Calculated properties

Task: estimate the GFN1-xTB (tight binding) result for Ti4N3 in Cmmm.
Answer: average volume per atom 10.5 Å³/atom